Computed values

| formula | space group | system | functional | result |
|---|---|---|---|---|
| Sn4As2Se | R-3m, No. 166 | - | r2SCAN+rVV10 | ρ 6.47 g/cm^3; decomposition energy (negative if stable) 120 meV atom⁻¹; cohesive energy 3.32 eV/atom; density of states at the Fermi level 0.38 per eV per atom |
| Pt3P4 | Pc, No. 7 | - | r2SCAN+rVV10 | ρ 10.78 g/cm^3; decomposition energy (negative if stable) 57 meV atom⁻¹; cohesive energy 5.30 eV/atom; density of states at the Fermi level 0.11 per eV per atom |
| NbVS3 | P321, No. 150 | - | r2SCAN+rVV10 | ρ 4.65 g/cm^3; decomposition energy (negative if stable) 12 meV atom⁻¹; cohesive energy 5.55 eV/atom |
| La3Au4 | R-3, No. 148 | - | r²SCAN | ρ 11.11 g/cm^3; decomposition energy (negative if stable) -12 meV atom⁻¹; cohesive energy 4.54 eV/atom; density of states at the Fermi level 0.72 per eV per atom |
| Ti4GaN2 | Cmcm, No. 63 | - | r²SCAN | ρ 5.56 g/cm^3; decomposition energy (negative if stable) 31 meV atom⁻¹; cohesive energy 5.83 eV/atom; density of states at the Fermi level 0.43 per eV per atom |
| La2NiO5 | Pc | - | r2SCAN+U | ρ 6.76 g/cm^3; decomposition energy (negative if stable) 115 meV atom⁻¹ |
| YMnZr2N4 | R3m | - | r²SCAN | ρ 6.18 g/cm^3; decomposition energy (negative if stable) 48 meV atom⁻¹; cohesive energy 6.35 eV/atom; density of states at the Fermi level 0.15 per eV per atom |
| Ta4SnAs5 | Pmm2, No. 25 | - | r2SCAN+rVV10 | ρ 10.96 g/cm^3; decomposition energy (negative if stable) 166 meV atom⁻¹; cohesive energy 5.61 eV/atom; density of states at the Fermi level 0.34 per eV per atom |
| NiTiSiO5 | Pnma, No. 62 | - | r2SCAN+U | ρ 4.02 g/cm^3 |
| ZnNiO3 | R-3, No. 148 | - | r2SCAN+U | ρ 6.10 g/cm^3 |
| La2TbScO6 | P21/m, No. 11 | without spin polarization | r2SCAN+U | ρ 6.64 g/cm^3 |
| Cu3SiTe | R-3m, No. 166 | - | r2SCAN+rVV10 | ρ 6.84 g/cm^3; decomposition energy (negative if stable) 287 meV atom⁻¹; cohesive energy 3.75 eV/atom; density of states at the Fermi level 0.23 per eV per atom |
| Ca3O2 | P21/m, No. 11 | - | r²SCAN | ρ 2.66 g/cm^3; cohesive energy 4.92 eV/atom; density of states at the Fermi level 0.22 per eV per atom |
| Y2TaPdS6 | P21/c, No. 14 | - | r2SCAN+rVV10 | ρ 5.41 g/cm^3; decomposition energy (negative if stable) 105 meV atom⁻¹; cohesive energy 5.56 eV/atom; density of states at the Fermi level 0.27 per eV per atom |
| NiVTeS3 | P4mm, No. 99 | - | r2SCAN+rVV10 | ρ 5.09 g/cm^3; decomposition energy (negative if stable) 316 meV atom⁻¹; cohesive energy 4.01 eV/atom; density of states at the Fermi level 0.32 per eV per atom |
| Ir2SiO6 | P-421m, No. 113 | - | r²SCAN | ρ 9.64 g/cm^3; decomposition energy (negative if stable) 85 meV atom⁻¹; cohesive energy 5.55 eV/atom; density of states at the Fermi level 0.30 per eV per atom |